r2SCAN+rVV10 predicts that Nb6InSn (Pm-3, No. 200) (+1% uniaxial strain along [001]) has a density of electronic states g(E) within roughly 0.2 eV on either side of the Fermi level of 1.396 states/eV per atom, a strain-induced change in total energy of 0.302 meV per atom and an axial stress under uniaxial loading (tensile positive) of 0.930 GPa. HSEsol predicts that MgYPd2 (P4/mmm, No. 123) has a density of electronic states g(E) within roughly 0.2 eV on either side of the Fermi level of 0.374 states/eV per atom and an average vF of 7.226 10⁵ m/s. rVV10 predicts that TiHfSSe3 (P3m1, No. 156) has a density of electronic states g(E) within roughly 0.2 eV on either side of the Fermi level of 0.171 states/eV per atom. DFT-HSE06 gives Ag2In (Cmcm) a density of electronic states g(E) within roughly 0.2 eV on either side of the Fermi level of 0.243 states/eV per atom.